Calculations on a Si vacancy with 3 added H near the amorphous SiO2/amorphous InGaZnO4 interface (distance from interface 1 into the amorphous SiO2: 1.8 Å) with hybrid DFT (HSE06) (remark: one site in one model; includes a wider rearrangement of the stack; an unsure charge correction; this method missed its lab check) yield a Fermi level above the amorphous InGaZnO4 VBM at which charge states +1 and -1 have equal formation energy of 1.35 eV.